Relaxed structures from a DFT study of Ru at the Σ7 (111) twist grain boundary in fcc Cu

They can include metastable forms and reference structures, such as a clean host or a free molecule. Learned potentials proposed many of the starting structures, and made any amorphous part.

A slab (Cu272Ru, net moment 0.6 μB), relaxed in r2SCAN with the first 42 atoms held:
273
Lattice="10.0342 5.7932 0 -10.0342 5.7932 0 0 0 37.83" pbc="T T F"
Cu -1.196 1.985 16.758
Cu 1.238 2.7 16.771
Cu -3.12 3.577 16.845
Cu 3.57 3.576 16.845
Cu -7.377 4.401 16.824
Cu -0.688 4.401 16.824
Cu 6.002 4.401 16.824
Cu -5.055 5.263 16.818
Cu 1.634 5.263 16.818
Cu 8.324 5.262 16.818
Cu -9.389 6.02 16.764
Cu -2.7 6.02 16.764
Cu 3.989 6.02 16.764
Cu -6.956 6.858 16.823
Cu -0.267 6.858 16.823
Cu 6.422 6.858 16.823
Cu -4.541 7.778 16.758
Cu 2.148 7.778 16.758
Cu -2.107 8.493 16.771
Cu 4.583 8.493 16.771
Cu 0.225 9.37 16.845
Cu -6.488 5.548 18.933
Cu 0.201 5.548 18.933
Cu 6.891 5.547 18.933
Cu -1.233 1.346 19.019
Cu -3.642 2.269 18.954
Cu 3.047 2.269 18.954
Cu 0.613 3.101 19.006
Cu -1.733 3.868 18.957
Cu 4.956 3.868 18.957
Cu -4.057 4.72 18.957
Cu 2.633 4.72 18.957
Cu -8.827 6.426 19.011
Cu -2.138 6.426 19.011
Cu 4.552 6.426 19.011
Cu -4.577 7.139 19.019
Cu 2.112 7.139 19.019
Cu -0.297 8.062 18.954
Cu -2.732 8.894 19.006
Cu 3.957 8.894 19.006
Cu 1.612 9.661 18.957
Cu -0.712 10.513 18.957
Cu 0.217 1.64 6.51
Cu -4.083 2.467 6.511
Cu 2.607 2.467 6.511
Cu -1.694 3.295 6.511
Cu 4.995 3.295 6.511
Cu -5.994 4.123 6.511
Cu 0.695 4.123 6.512
Cu -3.605 4.95 6.511
Cu 3.084 4.95 6.511
Cu -7.905 5.777 6.511
Cu -1.216 5.777 6.512
Cu 5.474 5.778 6.511
Cu -5.517 6.605 6.511
Cu 1.173 6.605 6.511
Cu 7.862 6.605 6.511
Cu -3.127 7.433 6.51
Cu 3.562 7.433 6.51
Cu -0.738 8.261 6.512
Cu 1.651 9.088 6.511
Cu -2.649 9.916 6.512
Cu -0.26 10.743 6.511
Cu -0.739 0.534 8.553
Cu 1.65 1.362 8.553
Cu -2.651 2.189 8.554
Cu -0.261 3.017 8.553
Cu -4.561 3.845 8.554
Cu 2.129 3.845 8.554
Cu -2.172 4.672 8.554
Cu 4.518 4.672 8.554
Cu -6.473 5.5 8.554
Cu 0.217 5.5 8.555
Cu 6.906 5.5 8.555
Cu -4.083 6.327 8.553
Cu 2.606 6.327 8.552
Cu -1.694 7.155 8.553
Cu 4.995 7.155 8.553
Cu -5.995 7.983 8.554
Cu 0.694 7.983 8.554
Cu -3.606 8.81 8.553
Cu 3.084 8.81 8.552
Cu -1.216 9.638 8.554
Cu 1.173 10.465 8.554
Cu -1.215 1.912 10.608
Cu 1.175 2.74 10.609
Cu -3.126 3.567 10.613
Cu 3.564 3.567 10.612
Cu -7.426 4.393 10.611
Cu -0.736 4.393 10.611
Cu 5.953 4.393 10.611
Cu -5.036 5.223 10.611
Cu 1.653 5.223 10.611
Cu 8.343 5.224 10.611
Cu -9.337 6.049 10.609
Cu -2.648 6.049 10.609
Cu 4.042 6.049 10.608
Cu -6.95 6.877 10.611
Cu -0.26 6.878 10.611
Cu 6.429 6.878 10.611
Cu -4.56 7.705 10.608
Cu 2.13 7.705 10.608
Cu -2.17 8.533 10.609
Cu 4.52 8.533 10.609
Cu 0.219 9.36 10.613
Cu 0.222 1.641 12.667
Cu -4.081 2.47 12.677
Cu 2.608 2.471 12.677
Cu -1.69 3.293 12.676
Cu 4.999 3.293 12.676
Cu -5.985 4.127 12.673
Cu 0.704 4.127 12.674
Cu -3.599 4.951 12.676
Cu 3.091 4.951 12.677
Cu -7.902 5.774 12.674
Cu -1.212 5.774 12.673
Cu 5.477 5.774 12.673
Cu -5.517 6.609 12.673
Cu 1.173 6.609 12.673
Cu 7.862 6.609 12.673
Cu -3.123 7.434 12.667
Cu 3.566 7.434 12.666
Cu -0.737 8.264 12.677
Cu 1.655 9.086 12.676
Cu -2.641 9.92 12.673
Cu -0.253 10.745 12.677
Cu -0.741 0.544 14.724
Cu 1.656 1.352 14.727
Cu -2.657 2.194 14.746
Cu -0.239 3.026 14.724
Cu -4.546 3.859 14.749
Cu 2.144 3.859 14.749
Cu -2.158 4.66 14.745
Cu 4.532 4.66 14.746
Cu -6.466 5.504 14.738
Cu 0.223 5.504 14.738
Cu 6.913 5.504 14.738
Cu -4.086 6.337 14.724
Cu 2.603 6.337 14.724
Cu -1.688 7.145 14.726
Cu 5.001 7.145 14.727
Cu -6.002 7.988 14.746
Cu 0.687 7.988 14.746
Cu -3.584 8.82 14.724
Cu 3.105 8.82 14.724
Cu -1.201 9.652 14.748
Cu 1.187 10.454 14.746
Cu -3.145 3.612 21.041
Cu 3.544 3.612 21.04
Cu -5.528 4.454 21.031
Cu 1.16 4.455 21.032
Cu -7.916 5.258 21.03
Cu -1.227 5.259 21.031
Cu 5.463 5.259 21.03
Cu -6.029 6.922 21.033
Cu 0.66 6.922 21.033
Cu 7.35 6.922 21.035
Cu 0.2 9.405 21.04
Cu -2.183 10.248 21.031
Cu -0.267 0.297 21.055
Cu 1.63 1.974 21.052
Cu -0.768 2.78 21.053
Cu -3.612 6.091 21.055
Cu 3.078 6.091 21.055
Cu -1.715 7.767 21.052
Cu 4.975 7.767 21.054
Cu -4.111 8.574 21.053
Cu 2.578 8.572 21.053
Cu 0.195 1.68 23.113
Cu -2.198 2.504 23.11
Cu -4.581 3.339 23.11
Cu 2.108 3.34 23.105
Cu -6.968 4.159 23.104
Cu -0.28 4.162 23.104
Cu 6.413 4.163 23.104
Cu -2.666 4.987 23.11
Cu 4.025 4.987 23.106
Cu -5.061 5.818 23.104
Cu 1.629 5.82 23.105
Cu 8.319 5.819 23.107
Cu -7.452 6.642 23.102
Cu -0.763 6.644 23.104
Cu 5.928 6.644 23.106
Cu -3.148 7.473 23.114
Cu 3.541 7.472 23.116
Cu -5.54 8.297 23.105
Cu 1.148 8.295 23.107
Cu -1.235 9.133 23.107
Cu 0.678 10.779 23.108
Cu -1.239 1.4 25.177
Cu -3.629 2.228 25.177
Cu 3.061 2.228 25.166
Cu 0.671 3.059 25.17
Cu -1.716 3.882 25.177
Cu 4.977 3.883 25.168
Cu -4.104 4.712 25.175
Cu 2.585 4.715 25.168
Cu -6.496 5.536 25.166
Cu 0.192 5.541 25.169
Cu 6.884 5.54 25.175
Cu -8.886 6.364 25.17
Cu -2.195 6.367 25.178
Cu 4.495 6.366 25.177
Cu -4.582 7.192 25.17
Cu 2.105 7.193 25.179
Cu -0.285 8.021 25.175
Cu 4.018 8.85 25.179
Cu -2.668 8.851 25.172
Cu 1.628 9.671 25.171
Cu -0.759 10.505 25.177
Cu -0.285 0.296 27.245
Cu 1.621 1.949 27.224
Cu -0.761 2.778 27.243
Cu -3.154 3.604 27.243
Cu 3.539 3.608 27.223
Cu -5.544 4.434 27.243
Cu 1.147 4.437 27.23
Cu -7.934 5.256 27.23
Cu -1.243 5.259 27.242
Cu 5.448 5.257 27.243
Cu -3.633 6.087 27.245
Cu 3.06 6.086 27.246
Cu -6.019 6.91 27.223
Cu 0.668 6.915 27.242
Cu 7.359 6.916 27.243
Cu -1.719 7.743 27.243
Cu 4.971 7.742 27.244
Cu -4.105 8.569 27.231
Cu 2.582 8.568 27.244
Cu 0.191 9.397 27.242
Cu -2.197 10.228 27.242
Cu 0.199 1.67 29.31
Cu -2.192 2.498 29.3
Cu -4.586 3.327 29.3
Cu 2.099 3.33 29.273
Cu -6.974 4.155 29.3
Cu -0.282 4.152 29.3
Cu 6.404 4.15 29.3
Cu -2.676 4.982 29.302
Cu 4.013 4.974 29.309
Cu -5.065 5.813 29.309
Cu 1.627 5.807 29.302
Cu 8.319 5.809 29.302
Cu -7.454 6.628 29.273
Cu -0.763 6.635 29.302
Cu 5.926 6.631 29.301
Cu -3.152 7.464 29.303
Cu 3.538 7.46 29.303
Cu -5.534 8.292 29.273
Cu 1.15 8.29 29.301
Cu -1.239 9.119 29.301
Cu 0.673 10.774 29.302
Cu -1.234 1.399 31.347
Cu -3.628 2.221 31.339
Ru 3.061 2.222 31.325
Cu -1.728 3.88 31.34
Cu -4.113 4.706 31.346
Cu 0.197 5.533 31.348
Cu 6.893 5.539 31.34
Cu -2.186 6.355 31.343
Cu 4.497 6.351 31.347
Cu 2.103 7.197 31.343
Cu -0.283 8.014 31.344
Cu -2.673 8.839 31.348
Cu 4.019 8.831 31.34
Cu 1.625 9.672 31.348
Cu -0.769 10.49 31.343
Cu 0.659 3.065 31.368
Cu 4.994 3.88 31.368
Cu 2.58 4.723 31.369
Cu -6.502 5.512 31.368
Cu -8.898 6.348 31.369
Cu -4.567 7.181 31.37
